Computed values

Calculations on an O–vacancy defect pair (Oᵢ–V_Al) in tetragonal Al₄Ca (space group I4/mmm, No. 139) (vacancy on the 4e Al site, in a hole beside the vacant site) with r²SCAN (remark: not checked against measurements) yield a formation energy relative to that of O's most stable site (extreme Al-rich limit, where a native defect costs no energy) of 0.46 eV, a formation energy relative to that of O's most stable site (extreme Ca-rich limit, where a native defect costs no energy) of 0.06 eV and a formation energy relative to that of O's most stable site (chemical potentials midway between their two extremes) of 0.10 eV.